DFT results

[HSE06] Ba4Sr3O2(O2)5 (space group I4/mmm): calculated E_g (direct) = 3.70 eV, calculated E_gap with SO coupling = 3.68 eV, calculated density = 5.35 g/cm^3, energy above the convex hull of competing phases = 34 meV/atom
[r2SCAN] Al7Ti (space group #225): formation energy from the elements = -0.15 eV per atom
[r2SCANh] Pt31GeS32 (space group #44): net magnetization = 0.00 μ_B/atom
[r2SCAN] FeB-type ZrSi: elongation of the equilibrium crystal shape = 1.13, particle flatness (Wulff model) = 1.05, fractional area of the dominant set of symmetry-equivalent faces on the Wulff polyhedron = 35 %, Wulff-shape surface energy Σγ_hkl A_hkl/ΣA_hkl = 1.77 J m-2, E_f of a 5 nm nanoparticle = -0.726 eV per atom, sphericity (Wulff construction) = 0.92
[r2SCAN] TiZr4Ge3(100) surface (space group #140): work function Φ = 3.86 eV
[r2SCAN+rVV10] In2BiO3F3 (space group #18): net magnetization = 0.00 μ_B/atom
[r2SCAN+rVV10] CuHgBe2GaTe5 (space group C2221): calculated density = 6.22 g/cm^3, energy above the convex hull of competing phases = 27 meV/atom, cohesion energy = 3.12 eV per atom
[G0W0@r2SCAN] ordered Cd0.75Zn0.25P2 (space group #4), start: r²SCAN: minimum direct G0W0 band gap (r2SCAN starting point) = 2.32 eV, ΔE_g (direct minus fundamental, G0W0 from r²SCAN) = 0.19 eV
[r2SCAN] Gd2RbH2O2 (space group #194): calculated density = 6.72 g/cm^3, cohesion energy = 4.64 eV per atom, Fermi-level density of states = 0.364 per eV per atom
[HSE06] Zn3(AsO4)2 (space group Cmce): calculated VBM–CBM gap = 3.84 eV
[HSE06] ZnGeF6 (space group #148): calculated VBM–CBM gap = 7.31 eV
[r2SCAN+rVV10, against HSE06's band edges] ordered Mg0.25Cd0.75Se (space group #215), H_i defect: depth of the deepest CTL from the closest band edge = 0.39 eV, donor ionization energy ΔE_D from the conduction band edge = 0.39 eV, defect acceptor level above the valence band edge = 1.65 eV, formation energy of H_i⁺ at the VBM = 0.56 eV